{"formula": "amorphous Si3N4 at surface coverages of 4.3 nm⁻² for NH2 and 4.3 nm⁻² for NH", "case": "band of the Si-N stretch of NH2 bonded to Si (mixed with the motion of the slab's own bonds; 6 modes per cell), cell covering 1.2 square nanometres", "xc": "rev-vdW-DF2", "remark": "such values missed their lab check in r2SCAN+rVV10; one small patch, and a learned potential made the glass", "harmonic wavenumber (intensity-weighted mean) [cm-1]": 782}
{"formula": "La/Mo-codoped Hf0.5Zr0.5O2 in the antipolar Pbca phase, 12.5 cation% La and 6.25 cation% Mo", "case": "fully relaxed Hf13Zr13La4Mo2O64 supercell, one special quasi-random structure", "xc": "HSE06 on r2SCAN+rVV10 geometries", "remark": "not checked against measurements", "energy relative to the polar Pca21 phase [meV per formula unit]": 14.7}
{"formula": "cubic zinc telluride", "case": "vacant zinc site (VZn), ground-state structure at each charge state q", "xc": "HSE06", "remark": "a charge isn't stable at this strain; not checked against measurements", "transition level above the valence band top at +2% biaxial strain in the (001) plane in the most favourable orientation (-1/-2) [eV]": 0.387}
{"formula": "amorphous In-Ga mixed oxide with a molar In-to-Ga ratio of 3:1", "case": "O atom (bonded to 4 In; to 3 In and 1 Ga without the defect; 3.28 Å from the defect) at interstitial H (charge -1; as H on metal; nearest metals In at 1.7 Å, In at 2.1 Å, In at 2.9 Å, Ga at 3.0 Å and In at 3.6 Å)", "xc": "LAK on r2SCAN geometries", "remark": "such values missed their lab check; a learned potential made the glass; usually not the lowest form at this charge; includes a lasting rearrangement of the glass", "quadrupole coupling C_Q of ¹⁷O [MHz]": -2.33}
{"formula": "hydroxylated hexagonal La2O3(0001) with a surface OH concentration of 10.0 × 10¹⁴ cm⁻²", "case": "C atom (in C4H12N2Zr; bonded to 3 H and N; one of 4 alike) of the adsorbed product of the step O-H* + O-Zr(NMe2)3* → (O)2Zr(NMe2)2* + HNMe2 (earlier: Zr(NMe2)4 binds at O-H and loses NMe2 as HNMe2), adsorbate coverage of 0.83 per nm²", "xc": "r2SCAN ΔSCF on r2SCAN+rVV10 geometries", "remark": "its lab check passed, but had no case like this; one of several forms of this termination; the surface is metastable, as it has a lower form; the product may have lower forms; a little less sure, as it converged slowly", "core-level C 1s binding energy (from the vacuum level of the adsorbate-free surface, calibrated to one measured line) [eV]": 289.15}
{"formula": "zinc-blende gallium monophosphide", "sg": "F-43m, No. 216", "case": "tin-on-phosphorus substitution (SnP), overall spin moment 1 μB when the defect charge is 0, 0 μB when it is -1", "xc": "HSE06", "remark": "such energies were too low in their lab check", "vertical emission energy if radiative (electron capture at charge 0) [eV]": 1.44, "vertical photoionization energy (electron release from charge -1) [eV]": 1.91, "vertical emission energy if radiative (hole capture at charge -1) [eV]": 0.35, "vertical photoionization energy (hole release from charge 0) [eV]": 0.82}
{"formula": "shorted metal-ferroelectric-metal structure of Pca2_1 Hf0.5Zr0.5O2(001) with O-terminated RuO2(100) as top and bottom electrodes", "case": "8 cation planes thick, ordered alloy, rutile RuO2 strained to fit the film, abrupt single-domain model, polarization counted from cubic fluorite, with 1 O removed for each outermost cation at its top interface", "xc": "LDA on r2SCAN+rVV10 geometries", "remark": "not checked against measurements; an electrode reconstructed; sensitive to spin", "difference between the polarities in the two interfaces' mean electron barrier (polarized up minus down) [eV]": 0.86}
{"formula": "wet-etch step in which HF and H3O⁺ in water jointly break the Ge-Si bond of the SiGe cluster model Ge(SiH3)2(OH)-SiH3", "case": "3 further explicit waters, etchant at 1 mol/L, its parts already together, an alternative to the lowest path found, dissociative path", "xc": "r2SCAN-D4/SMD//B3LYP-D4", "remark": "this method missed its lab check; rough, as a constrained structure stands in for a saddle; ωB97M-V's barriers for Ge and SiGe are far above those from measured etch rates", "Gibbs energy barrier at 25 °C (largest rise from the reactants or any minimum reached first) [kJ/mol]": 164.7}
{"formula": "bilayer of BiTeI (Te-Bi-I from the bottom) in AbC BcA stacking", "case": "stacking listed bottom to top, anions in uppercase", "xc": "HSE06 on r2SCAN+rVV10 geometries", "remark": "not checked against measurements", "valence band maximum relative to the vacuum above (at 0.24 of the way from Γ to K) [eV]": -6.376, "share of the valence band maximum on layer 1 from the bottom [%]": 6, "share of the valence band maximum on layer 2 from the bottom [%]": 94, "conduction band minimum relative to the vacuum above (at Γ) [eV]": -4.704, "share of the conduction band minimum on layer 1 from the bottom [%]": 91, "share of the conduction band minimum on layer 2 from the bottom [%]": 9}
{"formula": "cubic diamond (carbon)", "case": "substitutional chlorine (ClC), overall spin moment 1 μB when the defect charge is +2, 2 μB when it is +1", "xc": "DD-r2SCAN", "remark": "the spin is unsure", "transition level above valence band (+2/+1) [eV]": 1.23, "transition level below conduction band (+2/+1) [eV]": 4.35}
{"formula": "GaAs(110), with one OH on each top Ga and one H on each top As", "case": "band of the O-H stretch of weakly hydrogen-bonded OH bonded to Ga (one mode per cell) at the reacting site after the step O-H* + SiMe3(NMe2) → O-SiMe3* + HNMe2, 1.4 nm² cell", "xc": "rev-vdW-DF2", "remark": "the product may have lower forms", "mean length of the stretching bonds [Å]": 0.974}
{"formula": "2H-MoS2", "sg": "P63/mmc", "case": "C on S's site next to Re on Mo's site, 2H polytype, at the measured lattice, charge 0, Cs symmetry, local vibrational mode: the 3rd highest of 3", "xc": "r2SCAN", "harmonic wavenumber [cm-1]": 588, "harmonic wavenumber (¹³C in place of ¹²C at the defect's C) [cm-1]": 567}